Computed values

Compound; Symmetry; Functional; Lightness (L*); CIELAB red-green coordinate a*; b* value; C*ab
rhombohedral Sc4NiRh2Ag; R-3m; r²SCAN; 68; 13; 9; 16
orthorhombic La3SiTe2; Immm; r2SCAN+rVV10; 63; -2; -1; 2
orthorhombic Ba2TaOS3; Immm; r²SCAN; 51; -3; -9; 9
tetragonal Zr4N3; I4/mmm; r²SCAN; 78; 4; 0.00; 4
orthorhombic EuCu2; Imma; r²SCAN; 81; -1; 7; 7
SrPt3Ge; Cmcm; r²SCAN; 78; 1; 0.00; 1
orthorhombic La5Co2In; Immm; r²SCAN; 81; 0.00; 1; 1
tetragonal CoNi2Ga4; I4/mmm; r²SCAN; 75; -2; 3; 4
hexagonal Y3Pd13B2; P6/mmm; r²SCAN; 80; 3; 2; 3
hexagonal Sr5In5Si; P-6m2; r²SCAN; 81; -1; 4; 4
orthorhombic Y3Mg2RhIr2Zn; Amm2; r²SCAN; 79; 1; -2; 2
trigonal Sc4Ni2Cu3; P-3m1; r²SCAN; 76; 1; 7; 7
cubic Ce3GaBr3; Pm-3m; r2SCAN+rVV10; 64; 4; 4; 6
tetragonal Sc2MgAg; P4/mmm; r²SCAN; 77; 0.00; 5; 5
orthorhombic Ti2Ta3B6; Cmmm; r²SCAN; 75; 1; 4; 4
orthorhombic Sr2GeSi; Amm2; r²SCAN; 70; -6; 0.00; 6